DFT results

With r2SCAN, we obtain for a rhombohedral V4C3H(0001) slab (space group No. 166) a surface formation energy of 2.00 J/m^2. With r2SCANh, we obtain for K2NiF4-type barium orthostannate a net magnetization of 0.00 μB per atom. With r2SCAN, we obtain for orthorhombic Ta2Nb intermetallic (space group No. 69) a net magnetization of 0.00 μB per atom. With r2SCAN+rVV10, we obtain for rhombohedral Sb3ScTe6 (space group No. 166) a net magnetization of 0.00 μB per atom. With HSE06, as a correction to r2SCAN+rVV10, we obtain for a tetragonal BaFPZn(102) slab (space group No. 129) a HSE06 ionisation potential (IP) of 3.83 eV and a hybrid-functional (HSE06) electron affinity at the most stable facet of 2.60 eV. Calculations on orthorhombic barium thulium zinc oxide BaTm2ZnO5 (space group No. 62) with HSE06 (remark: 4f moments left out) yield a net magnetization of 0.00 μB per atom. With r2SCAN+U, we obtain for orthorhombic magnesium chromate (space group No. 63) a ρ_calc of 3.22 g/cm^3 and a formation energy ΔEcp relative to the most competing phases of -82 meV/atom. With r2SCAN+rVV10, we obtain for Mg2Zn3SeS4 (space group I-4m2) (remark: no self-trapped carrier was found) a STH binding energy of 0.00 eV. With r2SCAN, we obtain for a (101)-oriented surface of orthorhombic NdAg6Zn6 intermetallic (space group No. 71) a surface formation energy of 1.09 J/m^2. With HSE06, we obtain for SrTi(BO3)2 (space group R-3) a volume of 11.3 Å3/atom. With r2SCAN, we obtain for orthorhombic vanadium gallium tin carbide V4GaSnC2 (space group No. 59) a volume of 12.5 Å3/atom. Calculations on SrZrGeO5 (space group C2/c) with r2SCAN yield an ε_elec from r2SCAN of 3.61. Calculations on V2Ru3Si (space group Cmmm) with r2SCAN yield a largest site-resolved magnetic moment of 1.08 μB, a spontaneous magnetization of 0.25 T, a modulus of the electron spin polarization P(EF) of 59 % and an E(lowest non-FM order) − E(FM) of 11 meV per magnetic atom. Calculations on the (22-1) surface of La2SnTe (space group C2/c) with r2SCAN yield a surface formation energy of 0.74 J/m^2. Calculations on rhombohedral Sm2Co5Ga2 intermetallic (space group No. 166) (non-spin-polarized) with r2SCAN yield a heat of formation of -0.11 eV/atom. Calculations on orthorhombic Ga8Ge16HSi8Ti16 (space group No. 25) (non-spin-polarized) with r2SCAN yield a calculated bandgap of 0.00 eV.